DFT results

crystal  symmetry  system  method  remark  result
rhombohedral CdZnTeSe  R3m  -  r2SCAN+rVV10 and r2SCAN  -  average energy of the polar longitudinal-optic modes 24 meV
orthorhombic Y2CuInS4  Cmcm  holes  r2SCAN+SOC  The undoped crystal's own electrons and holes change the coefficient by 10 μV/K or more up to 10¹⁸ per cm³ at 900 K, and the second set's often at heavier doping and lower temperature too. Those values hang on the gap, and on giving electrons and holes the same relaxation time. r2SCAN usually makes a gap too narrow. HSE06 gives these bands a gap of 1.35 eV  thermoelectric power (TEP) at 600 K with doping of 1e+18 per cubic centimetre 555 uV/K; thermoelectric power (TEP) at 600 K with doping of 1e+19 per cubic centimetre 360 uV/K; thermoelectric power (TEP) at 600 K with doping of 1e+20 per cubic centimetre 181 uV/K; thermoelectric power (TEP) at 600 K with doping of 1e+21 per cubic centimetre 80 uV/K
MnSnTeO6  P-31c  -  r2SCAN+U  -  largest phonon frequency in the Brillouin zone 698 cm-1; maximum longitudinal phonon frequency at the Gamma point 698 cm-1; centroid of the phonon DOS 382 cm-1; Debye temperature θD from the average phonon frequency 732 K; max. phononic bandgap width 55 cm-1; phonon zero-point energy EZP 71.0 meV/atom
Ti2ZnO  Cmcm  -  r²SCAN  -  E_f -1.5 eV per atom
marcasite RuP2  -  holes  r2SCAN+SOC  The undoped crystal's own electrons and holes change the coefficient by 10 μV/K or more up to 10¹⁸ per cm³ at 600 K and up to 10¹⁹ at 900 K, and the second set's often at heavier doping and lower temperature too. Those values hang on the gap, and on giving electrons and holes the same relaxation time. r2SCAN usually makes a gap too narrow. HSE06 gives these bands a gap of 1.05 eV  thermoelectric power (TEP) at 600 K with doping of 1e+18 per cubic centimetre 582 uV/K; thermoelectric power (TEP) at 600 K with doping of 1e+19 per cubic centimetre 442 uV/K; thermoelectric power (TEP) at 600 K with doping of 1e+20 per cubic centimetre 257 uV/K; thermoelectric power (TEP) at 600 K with doping of 1e+21 per cubic centimetre 126 uV/K
monoclinic CuNbO3  P21/c  -  r²SCAN  -  electron–LO-phonon coupling constant αe 1.60; electron polaron binding energy Ep 105 meV; electron-polaron mass m_pol 1.7 m_e; Fröhlich polaron coupling constant for holes 2.70; stabilisation energy of the hole polaron 178 meV; m* (hole polaron) 6.5 m_e
La2ThS5  Pnma  -  r²SCAN  -  energy above the convex hull 0.0 meV/atom; cohesive energy per atom 6.05 eV per atom; crystal density 5.70 g/cm^3; formation energy with SOC -2.481 eV per atom
perovskite NdMnO3  -  evaluated at temperature T = 600 K  r2SCAN+U  -  lattice contribution to the thermal conductivity parallel to a 2.9 W/(m K); b-axis lattice thermal conductivity 4.2 W/(m K); lattice thermal conductivity along the c axis 3.2 W/(m K)
hexagonal Zr2NiP2  P63/mmc  -  r²SCAN  -  single-axis rms displacement u_rms (Zr, 0 K) 0.036 Å; single-axis rms displacement u_rms (Ni, 0 K) 0.040 Å; single-axis rms displacement u_rms (P, 0 K) 0.043 Å
FeSc2SnO6  P1  at 600 K  r2SCAN+U  -  upper cut-off frequency enclosing 50% of the integrated spectral thermal conductivity κ(ω) for 100 nm grains 86 cm-1; upper cut-off frequency enclosing 90% of the integrated spectral thermal conductivity κ(ω) for 100 nm grains 230 cm-1
tetragonal Ca4P2Te  I-42d  holes  HSE06+SOC  -  thermoelectric power (TEP) at 900 K with doping of 1e+18 per cubic centimetre 616 uV/K; thermoelectric power (TEP) at 900 K with doping of 1e+19 per cubic centimetre 419 uV/K; thermoelectric power (TEP) at 900 K with doping of 1e+20 per cubic centimetre 232 uV/K; thermoelectric power (TEP) at 900 K with doping of 1e+21 per cubic centimetre 93 uV/K
rhombohedral Sc3AlO6  R-3  evaluated at temperature T = 600 K  r²SCAN  -  phonon frequency below which 50% of the heat is carried 102 cm-1; phonon frequency below which 90% of the heat is carried 254 cm-1